Calculations on orthorhombic Rb3Na6SbAs2O12 (No. 23) with MACE-MPA-0 (machine-learned potential) yield a bulk modulus B of 38 GPa.
Calculations on monoclinic RbNaCuP (No. 11) with DFT-r2SCAN yield a bulk modulus B of 19 GPa.
Calculations on Nb3Se (Pm-3n) with PET-OMAD-S (machine-learned potential) yield a bulk modulus B of 160 GPa.
Calculations on HfMoO5 (C2/c) with CHGNet 0.3.0+D3(BJ) (machine-learned potential) yield a bulk modulus B of 40 GPa.
Calculations on inverse perovskite Sr3NSb with PET-MAD-S 1.6 (machine-learned potential) yield a bulk modulus B of 51 GPa.
With PET-MAD-S 1.6 (machine-learned potential), we obtain for NaCl-type HgTe a bulk modulus B of 52 GPa. Experimentally, HgTe (F-43m) has a bulk modulus of 47.59 GPa.
Calculations on orthorhombic Rb2PdCl3I (No. 38) with DFT-PBEsol yield a bulk modulus B of 12 GPa.
Calculations on orthorhombic BaPtAl2 (No. 63) with DFT-PBEsol yield a bulk modulus B of 60 GPa.
With DFT-r2SCAN, we obtain for tetragonal YFe4As2 (No. 136) (remark: doubtful) a bulk modulus B of 125 GPa.
With SevenNet-0 (machine-learned potential), we obtain for hexagonal SrPd2Ga3 (No. 191) a bulk modulus B of 76 GPa.
Calculations on hexagonal Ti3Mo3Ge2Si (No. 189) with SevenNet-l3i5 (machine-learned potential) yield a bulk modulus B of 197 GPa.
Calculations on MgCdZn2Si2O8 (Pm) with DFT-PBEsol yield a bulk modulus B of 188 GPa.
With PET-OMat-S (machine-learned potential), we obtain for tetragonal ScPd7As2 (No. 139) a bulk modulus B of 135 GPa.
Calculations on triclinic AlGa4NP4 (No. 1) with GFN1-xTB (tight binding) yield a bulk modulus B of 72 GPa.
With MACE-MPA-0 (machine-learned potential), we obtain for orthorhombic HfNiGe2 (No. 31) a bulk modulus B of 103 GPa.
With SG4, we obtain for orthorhombic SrCaPd2O6 (No. 38) a bulk modulus B of 150 GPa.
With DFT-PBEsol, we obtain for monoclinic Ca2ScAl2Se6 (No. 5) a bulk modulus B of 52 GPa.
Calculations on orthorhombic Ag2SnS2Se (No. 36) with PET-MAD-S 1.6 (machine-learned potential) yield a bulk modulus B of 46 GPa.
With SevenNet-l3i5 (machine-learned potential), we obtain for tetragonal MnAu2Ag (No. 119) a bulk modulus B of 113 GPa.
Calculations on Sc6Al2O (Fm-3m) with DFT-HSE06 yield a bulk modulus B of 84 GPa.
Calculations on monoclinic FeIr2Ni8 (No. 12) with DFT-r2SCAN (remark: doubtful) yield a bulk modulus B of 235 GPa.
With DFT-PBEsol, we obtain for tetragonal Ta4Pt (No. 87) a bulk modulus B of 230 GPa.
With MACE-MPA-0 (machine-learned potential), we obtain for tetragonal TaNi (No. 129) a bulk modulus B of 164 GPa.
Calculations on tetragonal RuCuAl3 (No. 107) with MACE-MPA-0 (machine-learned potential) yield a bulk modulus B of 155 GPa.